Calculated properties

formula	system	method	remark	BE of occupied level 14 (levels counted from the highest, degeneracies grouped) [eV]
gaseous GaH(NMe3)	name: hydrido(trimethylamine)gallium	G0W0@ωB97X-D3(BJ)//ωB97X-D3(BJ)	not checked against measurements	29.4